HSE06 run on Ti2FeIr2CoAl2 (P-4m2) finished: calculated band gap = 0.00 eV
rev-vdW-DF2 run on At2ClLa (R3m, no. 160) finished: shear modulus (Hill average) = 8.05 GPa, Young's modulus (Hill average) = 21.35 GPa, elastic constant C11 = 50.24 GPa, elastic constant C12 = 33.81 GPa, elastic constant C13 = 8.46 GPa
RPA@r²SCAN run on rhombohedral LN (R3c, no. 161) (remark: doubtful: it includes the strain energy of another functional's geometry) finished: energy of formation = -2.71 eV per atom [expt.: formation enthalpy -1365.2 kJ/mol (hexagonal, 298 K)]
MS-PBEl run on PbMn2F6 (P-31m), on the lattice of PbCo2F6 (remark: doubtful) finished: hole mass (harmonic mean over directions) = 2.984 m_e
r²SCAN run on Al7Co2Nb2Ta (Cm, no. 8), +0.75% uniaxial strain along [010] finished: calculated band gap = 0.00 eV
MACE-MPA-0 (machine-learned potential) run on Bi2CaTl2 (P6_3/mmc, no. 194) finished: volume = 37.9 Å³ per atom
r²SCAN+SOC run on AgFeRh4Al2 (P4/mmm) finished: density of states within about 0.2 eV of the Fermi level = 0.405 states/eV per atom, largest spin moment on one atom = 3.394 μB, largest orbital moment on one atom, in size = 0.051 μB
PBEsol run on CdLiPS4 (I-4, no. 82) finished: mean electron mass = 1.52 electron masses